Simulation summary

C1 Hg1 N2 [I-42d] by DFT-PBEsol (remark: doubtful) => mean distance from the Hg site to its 4 nearest neighbours 2.356 Å
PbHg2ZnSe4 [Pm] by DFT-HSE06 => mean distance from the Hg site to its 4 nearest neighbours 2.683 Å
Ag1 Al1 Hg1 Te3 [Cm] by DFT-HSE06 => mean distance from the Hg site to its 4 nearest neighbours 2.836 Å
ordered Hg0.5Zn0.5Te0.25S0.75 [Cm] by DFT-r2SCAN => mean distance from the Hg site to its 4 nearest neighbours 2.628 Å
ordered Hg0.5Zn0.5Se0.75Te0.25 [Pm] by DFT-r2SCAN => mean distance from the Hg site to its 4 nearest neighbours 2.680 Å
Hg2Zn2STe2Se [Pm] by DFT-r2SCAN => mean distance from the Hg site to its 4 nearest neighbours 2.730 Å
Cd4 Hg1 Mg1 Se5 Te1 [Cm] by DFT-HSE06 => mean distance from the Hg site to its 4 nearest neighbours 2.711 Å